First-principles data

When a Zn atom (neighbours O at 1.92, 2.03 and 2.06 Å; H at 1.66 Å; nearest metal Ga at 2.94 Å; 1.66 Å from the defect) at an O vacancy holding one H (charge +1; as H on metal; the missing O was bonded to 1 Ga and 2 Zn; nearest metals Ga at 1.7 Å, Zn at 2.0 Å, Ga at 3.0 Å, Zn at 3.1 Å and Ga at 3.7 Å) in amorphous InGaZnO4 of low density (5.53 g/cm³) is calculated with HSE06 ΔSCF on r²SCAN geometries (remark: not checked against measurements; a learned potential made the glass; without the cell's charged background, about 0.2 eV higher per unit of positive charge), the EB(Zn 2p) − ⟨EB(Zn 2p, defect-free film)⟩ is 0.83 eV.